DFT results

USbAsO6 (Cm, monoclinic) / r2SCAN+D3(BJ) / mean spacing of the layers: 4.876 Å
HfZrV2S8 (C2/m) / r2SCAN+D3(BJ) / mean spacing of the layers: 5.726 Å
V2O5 (vanadium(V) oxide) (C2/m, monoclinic) / HSE06+D3 / mean spacing of the layers: 4.563 Å
HfCrS2Te2 (P2/m, monoclinic) / rev-vdW-DF2 / mean spacing of the layers: 6.311 Å
MgV2Cl6 (magnesium vanadium chloride) (C2/m, monoclinic) / r2SCAN+D3(BJ) (remark: not the ground state) / mean spacing of the layers: 5.756 Å
In2Sb2Se3Te3 (C2/m, monoclinic) / r2SCAN+D3(BJ) / mean spacing of the layers: 9.931 Å
Zr2NbSe6 (zirconium niobium selenide) (C2/m, monoclinic) / r2SCAN+D3(BJ) / mean spacing of the layers: 6.333 Å
ZrTi2Sn2Se10 (zirconium titanium tin selenide) (C2/m, monoclinic) / r2SCAN+D3(BJ) / mean spacing of the layers: 6.159 Å
Hf3Ta2Se10 (C2/m) / r2SCAN+D3(BJ) / mean spacing of the layers: 6.223 Å
WMo2Se4Te2 (Cm, monoclinic) / r2SCAN+D3(BJ) / mean spacing of the layers: 6.724 Å
ScSbS3 (P21/m) / r2SCAN+D3(BJ) / mean spacing of the layers: 9.068 Å
HfZrS4 (hafnium zirconium sulfide) (C2/m, monoclinic) / r2SCAN+D3(BJ) / mean spacing of the layers: 5.861 Å